With CHGNet 0.3.0+D3(BJ) (machine-learned potential), we obtain for δ-GaSe in P63mc (+2.4% biaxial strain in the (0001) plane, other dimensions held) an elastic strain energy of 8.545 meV/atom and an average in-plane stress (tensile positive) of 1.995 GPa. Calculations on beta-Fe2PO5 in I41/amd (-1% biaxial strain in the (001) plane) with MACE-MPA-0 (machine-learned potential) yield an elastic strain energy of 1.680 meV/atom and an average in-plane stress (tensile positive) of -2.346 GPa.